## the reaction Ir(C2H4)2(acac)* → Ir(C2H4)2* + acac* on Ir(111) precovered with 5.0 C2H5 per nm², 1.61 nm² cell, acac: acetylacetonate
RPBE//rev-vdW-DF2 results
remark: the barrier may be too high, as the path starts above the reactants' lowest state; DFT didn't follow the whole path; the reactant is unbound in this method, so this means little
energy barrier for the surface reaction from the adsorbed initial state: 5.21 eV

## the reaction cyclo[C(CH2CH3)CH(O)CHCHCH]* → (EtCp)* + O* on Rh(100)
RPBE//rev-vdW-DF2 results
energy barrier for the surface reaction from the adsorbed initial state: 0.72 eV